Task: estimate the DFT (r2SCAN) result for In2AlP2As in P3m1.
Answer: lowest optical phonon frequency at Γ (imaginary shown as negative) 47.71 cm^-1

Q: What does DFT (PBEsol) give for trigonal As$_2$HgO$_6$ in P$\bar{3}$1m, #162 (biaxially strained by +2.25% in the (0001) plane, cell otherwise fixed)?
A: The lowest optical phonon frequency at Γ (imaginary shown as negative) is 85.90 cm^-1.

Task: estimate the DFT (PBEsol) result for K2NiF4-type O$_4$Sr$_2$Zr.
Answer: lowest optical phonon frequency at Γ (imaginary shown as negative) -47.10 cm^-1, mean electronic dielectric constant ε$_∞$ 4.265, mean long-wavelength refractive index 2.065 and optical anisotropy Δn (n$_e$ − n$_o$) 0.029

Q: What does PBE+D3(BJ) give for trigonal MoS$_3$TeW in P3m1, #156 (biaxially strained by -1.5% in the (0001) plane)?
A: The lowest optical phonon frequency at Γ (imaginary shown as negative) is 35.86 cm^-1.

Task: estimate the MACE-MPA-0 (machine-learned potential) result for ReO3 in P6322 (+3% biaxial strain in the (0001) plane, other dimensions held).
Answer: lowest optical phonon frequency at Γ (imaginary shown as negative) 136.4 cm^-1

Task: estimate the MACE-MPA-0 (machine-learned potential) result for tetragonal HfNbS$_4$ in P$\bar{4}$m2, #115.
Answer: lowest optical phonon frequency at Γ (imaginary shown as negative) 44.54 cm^-1

Task: estimate the MACE-MPA-0 (machine-learned potential) result for rhombohedral BiK$_2$NbO$_6$ in R3, #146.
Answer: lowest optical phonon frequency at Γ (imaginary shown as negative) 95.38 cm^-1

Q: What does SevenNet-l3i5 (machine-learned potential) give for SiGe7 in Pmm2?
A: The lowest optical phonon frequency at Γ (imaginary shown as negative) is 73.55 cm^-1.

Q: What does PET-OMat-S (machine-learned potential) give for PbHg3Se2Te2 in R3m?
A: The lowest optical phonon frequency at Γ (imaginary shown as negative) is -68.55 cm^-1.

Q: What does DFT (r2SCAN) give for BiScO3 in R-3c?
A: The lowest optical phonon frequency at Γ (imaginary shown as negative) is -148.4 cm^-1.

Task: estimate the PBEsol+D3 result for a free-standing 2D crystal of BN.
Answer: lowest optical phonon frequency at Γ (imaginary shown as negative) 799.4 cm^-1

Task: estimate the Tersoff (force field) result for 4H-Ge in P6$_3$/mmc, #194 (biaxially strained by +3% in the (10$\bar{1}$0) plane, cell otherwise fixed).
Answer: lowest optical phonon frequency at Γ (imaginary shown as negative) 73.88 cm^-1

Q: What does DFT (r2SCAN) give for monoclinic CrO$_5$Pb$_2$ in C2/m, #12 (+1.6% [100] uniaxial strain, lateral dimensions fixed)?
A: The lowest optical phonon frequency at Γ (imaginary shown as negative) is 37.83 cm^-1, the mean electronic dielectric constant ε$_∞$ is 4.818 and the mean long-wavelength refractive index is 2.195.
Experimentally, unstrained CrO5Pb2 (phoenicochroite, C2/m) has a refractive index of 2.38 (single crystal, at 589 nm, middle principal value).

Task: estimate the DFT (LDA) result for orthorhombic Cd$_3$SiTe in Pmmm, #47.
Answer: lowest optical phonon frequency at Γ (imaginary shown as negative) 22.72 cm^-1

Task: estimate the PET-OMat-S (machine-learned potential) result for GaNbC2 in P63mc.
Answer: lowest optical phonon frequency at Γ (imaginary shown as negative) 68.68 cm^-1

Q: What does DFT (PBEsol) give for monoclinic AsIn$_4$P$_2$Sb in Cm, #8?
A: The lowest optical phonon frequency at Γ (imaginary shown as negative) is 35.79 cm^-1.